CaCuAs [P63/mmc, no. 194]
functional: r2SCAN + spin-orbit coupling
remark: The undoped crystal's own electrons and holes change the coefficient by 10 μV/K or more up to 10¹⁹ per cm³ at 300 K, up to 10¹⁹ at 600 K and up to 10²⁰ at 900 K, and the second set's often at heavier doping and lower temperature too. Those values hang on the gap, and on giving electrons and holes the same relaxation time. r2SCAN usually makes a gap too narrow. HSE06 gives these bands a gap of 0.48 eV
undoped conductivity over relaxation time (a, 300 K): 0.74 ×10¹⁸ per Ω m s
undoped conductivity over relaxation time (a, 600 K): 4.3 ×10¹⁸ per Ω m s
undoped conductivity over relaxation time (a, 900 K): 11 ×10¹⁸ per Ω m s
undoped conductivity over relaxation time (c, 300 K): 0.26 ×10¹⁸ per Ω m s
undoped conductivity over relaxation time (c, 600 K): 1.5 ×10¹⁸ per Ω m s
undoped conductivity over relaxation time (c, 900 K): 3.6 ×10¹⁸ per Ω m s

InGa3As4 [P-43m]
functional: r2SCAN+rVV10 and r2SCAN
largest longitudinal e: 0.21 C/m²
largest longitudinal d: 2.0 pC/N
largest shear d: 3.4 pC/N
size of hydrostatic d: 0.0 pC/N
largest longitudinal g: 15.5 mV m/N
largest thickness coupling k2: 0.2 %

PtTi3S8 [R-3m, no. 166], positive charge carriers (holes)
functional: HSE06 + spin-orbit coupling
highest power factor over relaxation time (300 K): 9.7 ×10¹⁰ W/(m K² s)
highest power factor over relaxation time (600 K): 27 ×10¹⁰ W/(m K² s)
highest power factor over relaxation time (900 K): 45 ×10¹⁰ W/(m K² s)

BiF3 [Pnma], electrons
functional: r2SCAN + spin-orbit coupling
highest power factor over relaxation time (300 K): 16 ×10¹⁰ W/(m K² s)
highest power factor over relaxation time (600 K): 27 ×10¹⁰ W/(m K² s)
highest power factor over relaxation time (900 K): 31 ×10¹⁰ W/(m K² s)

beta-Zr2O(PO4)2, 300 K
functional: r²SCAN
cubic forces at classical thermal displacements percent of harmonic: 12
four phonon percent of heat carrying phonons scattering: 18
tunnelling percent of conductivity: 11

Ba(BF4)(PF6) [P-62m, no. 189]
functional: r²SCAN
percent change of axes for 1 percent of volume (a): 0.40
percent change of axes for 1 percent of volume (c): 0.20

YCu2ScO2Se2 [P4mm, no. 99]
functional: r2SCAN + spin-orbit coupling
remark: The undoped crystal's own electrons and holes change the coefficient by 10 μV/K or more up to 10¹⁸ per cm³ at 900 K, and the second set's often at heavier doping and lower temperature too. Those values hang on the gap, and on giving electrons and holes the same relaxation time. r2SCAN usually makes a gap too narrow. HSE06 gives these bands a gap of 2.10 eV
undoped Seebeck coefficient (a, 600 K): 625 μV/K
undoped Seebeck coefficient (a, 900 K): 382 μV/K
undoped Seebeck coefficient (c, 600 K): -958 μV/K
undoped Seebeck coefficient (c, 900 K): -734 μV/K

CsB9H14 [P-1], electrons
functional: r2SCAN + spin-orbit coupling
highest power factor over relaxation time (300 K): 7.9 ×10¹⁰ W/(m K² s)
highest power factor over relaxation time (600 K): 11 ×10¹⁰ W/(m K² s)
highest power factor over relaxation time (900 K): 11 ×10¹⁰ W/(m K² s)